Formula & Space group & System & Method & Heat of solution of Hf [eV] & Heat of solution of Hf at saturation [eV] & Change of volume by one atom of Hf [Å³] \\
\hline
V2Mo2C3 & C2/m & dilute Hf solute & DFT-r2SCAN & -1.34 & 0.63 & 3.3 \\
Co$_{21}$Sn$_{2}$B$_{6}$ & Fm-3m, No. 225 & dilute-limit Hf incorporation & DFT-r2SCAN & -2.05 & 0.01 & 1.3 \\
ordered W$_{0.875}$Mo$_{0.125}$ & Im-3m, No. 229 & dilute-limit Hf incorporation & DFT-r2SCAN & -0.24 & 0.26 & 3.5 \\
Fe$_{2}$CoSn & F-43m, No. 216 & dilute-limit Hf incorporation & DFT-r2SCAN & -0.79 & 0.00 & 1.3 \\
Ta$_{4}$AlC$_{3}$ MAX phase & - & dilute-limit Hf incorporation & DFT-r2SCAN & -2.08 & -0.10 & 1.4 \\
γ-Nb$_{4}$N$_{3}$ & - & dilute-limit Hf incorporation & DFT-r2SCAN & -1.64 & 0.00 & 2.3 \\